Calculated properties

reactant complex of the gas-phase oxidative addition RhCp + SiHCl3 → RhH(SiCl3)Cp, on the triplet surface by ωB97X-D3(BJ) → S − S(separated reactants) at 298 K and 1 bar -144.5 J/(mol K), Rh–Cl bond length for the shorter additional bond between the two reactants 2.57 Å, bond order (Mayer) of the shorter extra rhodium–chlorine bond joining the two reactants 0.33, Rh···Cl separation in the longer of the additional bonds joining the reactants 2.58 Å, MBO(Rh–Cl) for the longer additional inter-reactant bond 0.33, total Hirshfeld charge of the reactant 1 fragment 0.08 e
unpassivated InP(110) surface, reaction Ti(NMe2)4 → Ti(NMe2)3* + NMe2* (dissociative adsorption), cell cross-section 1.47 nm² parallel to the surface by r²SCAN+rVV10 (remark: this method missed its lab check on barriers; a higher saddle may lie on the way; the saddle covers only a later part of the step; the saddle may be that of another motion) → barrier height referenced to the adsorbed state 0.60 eV, ΔE‡ measured from the infinitely separated reactants -1.04 eV, effective energy barrier (largest climb from any state to any later state on the path) 0.60 eV
bare NiAl(110), ordered monolayer of the carboxylic acid C12H22O2 (R-COOH → RCOO* + ½ H2, R = undec-10-enyl), 4.33 molecules per nm², 1 per cell by BEEF-vdW on rev-vdW-DF2 geometries (remark: this kind of calculation missed its lab check; such changes were mostly too negative) → work function shift ΔΦ on coating -1.40 eV
4H-carborundum, point defect Ca_{Si}, 4H polytype, charge -1, spin 1/2, on the quasi-cubic site of Si, about Cs symmetry, nucleus: Si with 4 C at 1.86 to 1.90 Å, 1.86 Å from the atom with the most spin, mean of 3 alike by r²SCAN on HSE06 geometries → spin density integrated over the atom's Voronoi cell 0.000 electrons
the gas-phase ion-pair formation e⁻ + SbCl3(thf) → SbCl2(thf)⁺ + Cl⁻ + e⁻, thf: tetrahydrofuran by PBE0-D3(BJ)//ωB97X-D3(BJ) (remark: not checked against measurements) → thermodynamic threshold energy at 0 K 6.32 eV
gas-phase dissociation PtHMe(cod)⁺ → PtHMe⁺ + cod, cod: 1,5-cyclooctadiene by ωB97M-V//ωB97X-D3(BJ) (remark: not checked against measurements) → fragmentation energy at 0 K 3.45 eV
elementary step CF2C(O)CC(CF3)O* → CF2C(O)CC(CF2)O* + F* on the Al/Cu-terminated η2-CuAl(001) surface, with cell axes ordered b < c < a by rev-vdW-DF2 → C-F bond length in the transition state (breaking bond) 1.61 Å, absolute value of the transition-state imaginary frequency, frozen slab 340 cm⁻¹, net adsorbate charge at the transition state from Bader analysis -2.82 e, ZPE(TS) − ZPE(reactant state) -0.07 eV
RhAl (Pm-3m), Ge migration by the vacancy mechanism, on Rh's site, paired with a vacancy of Rh by optB86b-vdW on r²SCAN geometries (remark: the same calculation in r2SCAN missed its lab check; an upper bound) → extrinsic diffusion activation energy (fixed vacancy concentration) 3.08 eV
gas-phase protolysis Hf(N(CH3)2)4 + (CH3)3CNH2 → Hf((CH3)3CNH)(N(CH3)2)3 + HN(CH3)2 by transition-state theory with Eckart tunneling on PW6B95-D3(BJ)//ωB97X-D3(BJ) (remark: the same calculation in ωB97M-V missed its lab check on rates) → log10 rate constant (cm3 molecule-1 s-1, 100 °C, high-P limit) -17.6, log10 rate constant (cm3 molecule-1 s-1, 200 °C, high-P limit) -17.3, log10 rate constant (cm3 molecule-1 s-1, 300 °C, high-P limit) -17.1, log10 rate constant (cm3 molecule-1 s-1, 400 °C, high-P limit) -16.9
adsorbate-free RuO2(110), ordered monolayer of the carboxylic acid C7H6O2 (R-COOH → RCOO* + H*, R = phenyl, H* on a surface anion), grafting density 2.55 molecules/nm², 1 per simulation cell by rev-vdW-DF2 (remark: not checked against measurements; r2SCAN+rVV10's magnetism here may be an artefact; without spin, though the layer may be magnetic) → reaction energy per molecule relative to the uncoated surface and gas-phase molecules (negative = favorable) -2.89 eV, ΔE_rxn per unit area (vs uncoated surface + gas, negative if exothermic) -7.4 eV/nm²
HfO2 (Pbcn) (011) surface, Δμw = -1.5 eV relative to an isolated H2O molecule at 0 K, most stable of the terminations sampled by r²SCAN+rVV10 (remark: not checked against measurements) → water coverage 5.3 H2O per nm²
beta-gallium sesquioxide (C2/m, no. 12), Ti_{Ga}–Zn_{Ga} center, charge +1, spin 1/2, on the Ga site with 4 O at a mean 1.84 Å and the Ga site with 6 O at a mean 2.00 Å, about C1 symmetry, nucleus: Ga with 4 O at 1.83 to 1.87 Å, 3.29 Å from the atom with the most spin by DD-PBE0 on HSE06 geometries (remark: the isotropic part lacks core polarization) → ⁶⁹Ga isotropic hyperfine coupling -25.7 MHz, dipolar hyperfine coupling T(⁶⁹Ga) (A∥ = A_iso + 2T) 0.47 MHz
fluorinated monoclinic ZrO2(-111) at a coverage of 18.0 F nm⁻², recoil ejection of F from the surface, 1.33 nm² cell at 0 K, topmost F with 1 F-Zr bond to the surface, kick at 25° from the outward normal and a random open azimuth by r²SCAN molecular dynamics (remark: not checked against measurements; a weaker kick sends it skimming sideways, and might free it in the end; from the kinematics of one elastic head-on hit from behind, so not a sputtering threshold) → lowest helium ion kinetic energy that can impart the threshold recoil 14.6 eV, lowest neon ion kinetic energy that can impart the threshold recoil 8.38 eV, lowest argon ion kinetic energy that can impart the threshold recoil 9.59 eV, lowest krypton ion kinetic energy that can impart the threshold recoil 13.9 eV, lowest xenon ion kinetic energy that can impart the threshold recoil 19.0 eV, critical electron-beam energy for recoil ejection 68.0 keV
Ga-Zn-O in the amorphous phase (Ga:Zn at. ratio 1:5), O atom (bonded to 1 Ga and 3 Zn; 3.73 Å from the defect) at interstitial H (charge -1; as a hydroxyl; nearest metals Zn at 2.5 Å, Zn at 2.5 Å, Zn at 3.3 Å, Zn at 3.4 Å and Zn at 3.6 Å) by r2SCAN meta-GGA (remark: not checked against measurements; a learned potential made the glass; it may ionize in a larger cell; metals trap two of the electrons, and in HSE06 such forms are almost never as stable as charge +1; without the cell's charged background, about 0.2 eV higher per unit of positive charge; with the core hole its sign may differ) → initial-state O 1s binding energy relative to the average for oxygen in the defect-free film 0.41 eV, initial-state chemical shift of the O 1s XPS binding energy from the same atom's defect-free value 0.01 eV
clean Re(0001), ordered monolayer of the phosphonic acid C10H6F17O3P (R-PO(OH)2 → RPO3H* + ½ H2, R = 1H,1H,2H,2H-perfluorodecyl), grafting density 2.54 molecules/nm², 1 per simulation cell by rev-vdW-DF2 → number of gauche torsions along the tails, Ng 0 per cell, average number of bonds anchoring the adsorbate to the surface 3 per molecule, bond length ⟨r(O_mol–Re_surf)⟩ 2.35 Å
CHNH* → CNH* + H* on the Al-terminated Ni2Al3(10-11) surface by harmonic transition-state theory on r²SCAN+rVV10//rev-vdW-DF2 (remark: the same calculation in rev-vdW-DF2 missed its lab check on barriers) → base-10 logarithm of the forward reaction rate constant in s⁻¹ at 200 °C -7.7, base-10 logarithm of the forward reaction rate constant in s⁻¹ at 300 °C -4.0, base-10 logarithm of the forward reaction rate constant in s⁻¹ at 400 °C -1.3, log10 of the backward rate constant in site⁻¹ s⁻¹ at 300 °C and unit coverages 1.8
α-Al2O3 (R-3c), Ga on Al's site next to a vacancy of Al, charge -1, spin 1, about C1 symmetry, nucleus: Al with 6 O at 1.89 to 1.94 Å, part of the defect, 3.74 Å from the atom with the most spin by r²SCAN on HSE06 geometries → ²⁷Al nuclear quadrupole coupling constant (NQCC) 3.60 MHz, spin density integrated over the atom's Voronoi cell 0.000 electrons
rhombohedral lanthanum aluminium oxide (R-3c, no. 167), Hf_{Al}–Va_{O} center, global-minimum configuration found for each charge state by DD-r²SCAN (remark: rough, as the host's stress is far from linear; not checked against measurements) → ∂(ε(+1/0) − E_VBM)/∂P 1 meV/GPa, pressure coefficient of the (+1/0) transition level relative to the conduction band, as depth below the CBM -9 meV/GPa
iridium(IV) oxide (IrO2) (P42/mnm, no. 136), C diffusing interstitially, in its stable configuration C displaces O and occupies its site, along [001], where diffusion is fastest, CH4 and H2 partial pressures of 1 bar each, dilute limit assumed, compound formation neglected by r²SCAN + harmonic transition-state theory (remark: not checked against measurements) → log10 permeability in atoms/(m·s) at 100 °C -62.0, log10 permeability in atoms/(m·s) at 400 °C -22.1, log10 permeability in atoms/(m·s) at 800 °C -3.4
N on Si's site with added H near the interface of nitrided SiO2 on Si(001), z = 2.6 Å into Si, with z = 0 at interface 1 by HSE06 hybrid DFT (remark: one site in one model; includes a wider rearrangement of the stack; its rebonding leaves an atom further out short of a bond; the passivant doesn't stay bonded at the defect; not checked against measurements) → Eb(H) at constant q = +1 (vs. free H atom, Eb > 0 means bound) 4.03 eV, binding energy relative to an isolated H atom with the Fermi level at the Si valence band maximum (positive = bound) 4.03 eV
strontium difluoride (SrF2) (Fm-3m, no. 225), cubic fluorite, shear plane (111), shear direction [11-2], all other σij = 0 by RPBE (remark: the same calculation in r2SCAN missed its lab check; in r2SCAN an instability sets in before the peak) → ideal shear strength (first maximum of the true stress) 5.62 GPa
Si3N4 on the polar faces of GaN, N atom (bonded to 2 Si at 1.63 to 1.65 Å with an angle of 117°; 2.7 Å from the defect's centre; 3.5 Å into the amorphous Si3N4 from the interface at the Ga face (0001) of GaN) at an N vacancy (charge -1; 5.1 Å into the amorphous Si3N4 from the interface at the Ga face (0001) of GaN) in a stack by r²SCAN ΔSCF on HSE06 geometries (remark: atoms' shifts narrowly missed their lab check; one small model of the interface; includes a wider rearrangement of the stack; atoms move off their sites; a lower structure may be missing) → N 1s core-level shift relative to the same atom in the defect-free structure -2.18 eV
clean p(2×2)-reconstructed Si(100) surface with asymmetric (buckled) dimers after uptake of 3.4 S atoms/nm², simulation cell with a 1.18 nm² cross-section parallel to the surface by r²SCAN+rVV10 (remark: a rebuilt layer, which a real surface needn't reach) → mean Bader charge before modification of surface Si bonded to 2 S of the added atoms -0.01 e, average Bader charge on surface Si atoms with 2 added S, after surface modification 1.03 e, average initial length of the Si–Si back bonds left unbroken by the modification, for surface Si atoms that bond to 2 added S 2.359 Å, mean d(Si–Si) of intact back bonds, post-modification, surface Si with 2 added S 2.339 Å
otherwise unpassivated AlSb(110) surface, reaction C2H5* + H* → C2H6(g) (recombinative desorption) at two top atoms that face each other across a trough (Al-C2H5 and Sb-H), cell cross-section 1.61 nm² parallel to the surface by transition-state theory on ωB97M-V//r²SCAN+rVV10 (remark: r2SCAN+rVV10 missed its lab check on barriers) → log₁₀ of the first-order rate constant for barrier crossing at 400 °C, in s⁻¹ 3.4, log₁₀ of the first-order rate constant for barrier crossing at 550 °C, in s⁻¹ 5.1, log₁₀ of the first-order rate constant for barrier crossing at 700 °C, in s⁻¹ 6.3
reaction AlH(CH3)2* → AlH(CH3)* + CH3* on Al-terminated γ-TiAl(110) precovered with 17.5 Al per nm², 1.37 nm² of surface per periodic cell by harmonic transition-state theory on optB88-vdW//rev-vdW-DF2 (remark: the same calculation in rev-vdW-DF2 missed its lab check on clean surfaces' barriers; an adsorbed state may be short-lived; the barrier may be far too high, as the top wasn't joined to the reactant; no saddle, as the path falls straight to the products) → base-10 logarithm of the forward reaction rate constant in s⁻¹ at 200 °C 6.8, base-10 logarithm of the forward reaction rate constant in s⁻¹ at 300 °C 7.8, base-10 logarithm of the forward reaction rate constant in s⁻¹ at 400 °C 8.4
wurtzite Al0.67Sc0.33N with 2.08% of the anions replaced by As, fully relaxed, one Al32Sc16N47As SQS, uniform switching through the layered hexagonal (P6_3/mmc) structure by DFT-LDA (remark: the same calculation in r2SCAN+rVV10 missed its lab check; real films switch at far lower fields) → intrinsic coercive field from the maximum slope of the switching path, forward 11.1 MV/cm, backward-switching intrinsic Ec, from the steepest gradient of the energy–polarization path 10.4 MV/cm
Ge at the Σ5 (210)[001] symmetric tilt grain boundary in fcc Ir, substituting for Ir 0.8 Å from the boundary plane, one solute atom per 0.83 nm² by r2SCAN meta-GGA (remark: this method missed its lab check; the solute relaxes over 1 Å off that site) → solute segregation energy, referenced to a substitutional site in bulk Ir (negative values favour segregation) -0.51 eV
bixbyite diindium trioxide, C_{O}–Sn_{In} center, charge 0, spin 1/2, on the In site with 6 O at a mean 2.18 Å, about C1 symmetry, nucleus: O with 4 In at 2.12 to 2.32 Å, 2.98 Å from the atom with the most spin by DD-PBE0 on HSE06 geometries → isotropic part of the ¹⁷O hyperfine tensor -19.4 MHz, electron–nuclear dipolar coupling constant T for ¹⁷O (A∥ = A_iso + 2T) -8.28 MHz, CQ(¹⁷O) 3.17 MHz, spin density integrated over the atom's Voronoi cell 0.045 electrons
single Al atom adsorbed on monolayer 1T-SnS2, non-reacted adsorption configuration by DFT (PBEsol) (remark: the same calculation in r2SCAN+rVV10 missed its lab check; the intact adatom is only metastable) → energy released on adsorbing a free atom from vacuum (positive if exothermic) 2.91 eV
disilicon dinitride oxide (Si2N2O) (Cmc21, no. 36), Al_{Si}–Al_{Si} center, charge 0, spin 1, about C1 symmetry, nucleus: N with 1 Si at 1.73 Å and 2 Al at 1.86 to 1.87 Å, with the most spin by r²SCAN on HSE06 geometries → e²Qq/h (¹⁴N) 5.09 MHz, spin density integrated over the atom's Voronoi cell 0.780 electrons
gaseous Ir(EtCp), name: (ethylcyclopentadienyl)iridium by binary-encounter-Bethe (BEB) theory on G0W0 levels//ωB97X-D3(BJ) (remark: not checked against measurements) → electron-impact total ionization cross section (TICS) at 50 eV 26.6 Å², electron-impact total ionization cross section (TICS) at 70 eV 27.5 Å², electron-impact total ionization cross section (TICS) at 100 eV 26.3 Å², electron-impact total ionization cross section (TICS) at 200 eV 20.5 Å², electron-impact total ionization cross section (TICS) at 500 eV 11.9 Å², electron-impact total ionization cross section (TICS) at 1000 eV 7.18 Å²
In-Ga-O in the amorphous phase (In:Ga at. ratio 2:1), O atom (bonded to 2 In and 1 Ga; 3.81 Å from the defect) at interstitial H (charge -1; as a hydroxyl; nearest metals In at 2.5 Å, Ga at 2.7 Å, In at 2.8 Å, In at 2.8 Å and Ga at 2.9 Å) by r2SCAN meta-GGA (remark: not checked against measurements; a learned potential made the glass; it may ionize in a larger cell; metals trap two of the electrons, and in HSE06 such forms are almost never as stable as charge +1; includes a lasting rearrangement of the glass; without the cell's charged background, about 0.2 eV higher per unit of positive charge; with the core hole its sign may differ) → initial-state O 1s binding energy relative to the average for oxygen in the defect-free film -0.15 eV, initial-state chemical shift of the O 1s XPS binding energy from the same atom's defect-free value 0.20 eV